DFT results

* AgCl6Na2Sc [R-3, no. 148]: PBEsol+SOC electron band mass 1.35 mₑ
* Ge3O6Sn [R3, no. 146]: rVV10 E_f -1.5 eV atom⁻¹
* half-Heusler HfIrAs [F-43m]: PET-OMat-S (machine-learned potential) atomic volume 19 A^3/atom
* NaRbTe [P4/nmm, no. 129]: PBEsol single-crystal elastic constant C33 25.88 GPa, single-crystal elastic constant C44 8.23 GPa, νH 0.277, vL (polycrystal) 2.854 km s⁻¹, S-wave velocity of the polycrystalline material 1.586 km s⁻¹, elastic Debye temperature θD 158.6 K
* GaTaW2 [P4/mmm, no. 123]: LDA density of electronic states g(E) within roughly 0.2 eV on either side of the Fermi level 0.701 states/eV per atom, mean Fermi speed 3.592 10⁵ m/s
* In3Ru6TaZr2 [Cmmm, no. 65]: N12 density of electronic states g(E) within roughly 0.4 eV on either side of the Fermi level 0.538 states/eV per atom, formation energy referenced to the P4/mmm phases of TaRu2In and ZrRu2In -13.01 meV atom⁻¹
* F6K2Pt [Fm-3m, no. 225]: PBEsol (remark: doubtful) hole effective mass mh* harmonically averaged over directions 4.734 mₑ
* Ca6HfSe8 [Fm-3m, no. 225]: r²SCAN direction-averaged optical dielectric constant 5.222, n∞ (orientational average) 2.285, extraordinary minus ordinary refractive index 0.000